Calculations on an isolated pair of neutral H and W atoms (lowest electronic state found, positive if the W end is positive) with scalar-relativistic r²SCAN yield a dipole moment at R = 0.07 Å of 0.22 D, a dipole moment at R = 0.1 Å of 0.25 D, a dipole moment at R = 0.125 Å of 0.28 D, a dipole moment at R = 0.15 Å of 0.30 D, a dipole moment at R = 0.2 Å of 0.31 D and a dipole moment at R = 0.25 Å of 0.35 D. With scalar-relativistic r²SCAN, we obtain for a neutral Ag atom interacting with a neutral Ta atom in vacuum (lowest electronic state found, positive if the Ta end is positive) a dipole moment at R = 0.4 Å of 0.01 D, a dipole moment at R = 0.45 Å of 0.65 D, a dipole moment at R = 0.5 Å of 1.52 D, a dipole moment at R = 0.6 Å of -0.07 D, a dipole moment at R = 0.7 Å of -0.88 D and a dipole moment at R = 0.8 Å of 3.50 D. Calculations on gaseous TiF(NMe2) (name: (dimethylamido)fluorotitanium) with ωB97M-V without VV10//ωB97X-D3(BJ) yield an electric dipole moment of 3.31 D. With scalar-relativistic r²SCAN, we obtain for a neutral Be atom interacting with a neutral Tl atom in vacuum (lowest electronic state found, positive if the Tl end is positive) a dipole moment at R = 1.6 Å of 0.52 D, a dipole moment at R = 1.8 Å of 0.35 D, a dipole moment at R = 2 Å of 0.28 D, a dipole moment at R = 2.2 Å of 0.34 D and a dipole moment at R = 2.4 Å of 0.49 D. With scalar-relativistic r²SCAN, we obtain for an isolated pair of neutral K and Sr atoms (lowest electronic state found, positive if the Sr end is positive) a dipole moment at R = 0.6 Å of 0.11 D, a dipole moment at R = 0.7 Å of 0.07 D, a dipole moment at R = 0.8 Å of 0.96 D, a dipole moment at R = 0.9 Å of 0.94 D, a dipole moment at R = 1 Å of 1.17 D and a dipole moment at R = 1.1 Å of -0.29 D. Calculations on gaseous AlClBr2 (name: dibromochloroaluminium) with ωB97M-V without VV10//ωB97X-D3(BJ) yield an electric dipole moment of 0.18 D. Calculations on gaseous Ni(O)H (name: hydridooxonickel) with ωB97M-V without VV10//ωB97X-D3(BJ) (remark: a ground state's spin is unsure) yield an electric dipole moment of 1.45 D. With ωB97M-V without VV10//ωB97X-D3(BJ), we obtain for gaseous GaMe(SH) (name: methyl(sulfanyl)gallium) an electric dipole moment of 1.57 D.